Mo2ReS3Se3 [Cm], sheet, 2 layers by PBE+D3(BJ) => z_max − z_min of the atomic positions 9.690 Å, mean interlayer d-spacing 6.232 Å
titanium monosilicide, (100)-oriented film, ~10 Å thick, outermost Si replaced by V by DFT-PBEsol => z_max − z_min of the atomic positions 8.126 Å
antimony(III) selenide, arsenic substituting for selenium (site 2 of 3) in a sheet, 5.56% As substitution by DFT-PBEsol => z_max − z_min of the atomic positions 6.218 Å, average nearest-neighbor distance at the 3-coordinate dopant site 2.704 Å, relative change in area per atom -2.142 %
LuLaTe₆, selenium substituting for tellurium (next to 1 La and 4 Lu) in a sheet, doped with 8.33% selenium, biaxially strained in-plane by +2.4% by DFT-PBEsol => z_max − z_min of the atomic positions 8.946 Å, average nearest-neighbor distance at the 5-coordinate dopant site 3.193 Å, relative change in area per atom 0.000 %
PdTaNbS₆, neutral vacant sulfur site (site 5 of 6) in a sheet, periodic cell with 27 atoms by DFT-PBE => z_max − z_min of the atomic positions 3.673 Å, mean radial shift ⟨Δr⟩ of the defect's first neighbours (negative if inward) 0.147 Å, largest displacement magnitude among host-lattice atoms 0.251 Å
titanium(IV) telluride, antimony substituting for titanium in a sheet, 25% Sb substitution by DFT (LDA) => z_max − z_min of the atomic positions 3.421 Å, average nearest-neighbor distance at the 6-coordinate dopant site 2.920 Å, relative change in area per atom 10.46 %
TiZrPTe2, neutral Te-on-P antisite in a sheet, 35-atom cell by DFT-PBEsol => z_max − z_min of the atomic positions 6.660 Å, mean radial shift ⟨Δr⟩ of the defect's first neighbours (negative if inward) 0.252 Å, largest displacement magnitude among host-lattice atoms 0.349 Å
MoSTe, antimony substituting for tellurium in a sheet, 25% Sb substitution by DFT-PBE => z_max − z_min of the atomic positions 3.397 Å, average nearest-neighbor distance at the 3-coordinate dopant site 2.799 Å, relative change in area per atom 1.446 %